Computed values

With r2SCAN, we obtain for the (112̄3) facet of Ta₄TiN₅ (space group P6̄2m) a surface energy γ of 2.96 J m-2.

Calculations on the (101) facet of GaRh₄GeAs₂ (space group Pm) with r2SCAN+rVV10 yield a surface energy γ of 1.78 J m-2.

Calculations on the (0001) facet of Ti₅Ga₂O₃ (space group P3m1) with r2SCAN yield a surface energy γ of 0.03 J m-2.

With r2SCAN+rVV10, we obtain for the (101) surface of AgVO2(OH)2 (space group C2/c) (remark: perhaps lowered by a distortion) a surface energy γ of 0.34 J m-2.

With r2SCAN, we obtain for the (101) facet of Bi₂Zr (space group I4/mcm) a surface energy γ of 0.85 J m-2.

Calculations on the (202̄3) facet of CdZr₂O (space group P6₃/mmc) with r2SCAN yield a surface energy γ of 1.31 J m-2.

With r2SCAN+rVV10, we obtain for the (011̄) facet of PdBa₂H₄ (space group P1) (remark: may be polar) a surface energy γ of 0.68 J m-2.

Calculations on the (111) facet of CdAgBa₃S₃F₃ (space group Pmm2) with r2SCAN yield a surface energy γ of 0.64 J m-2.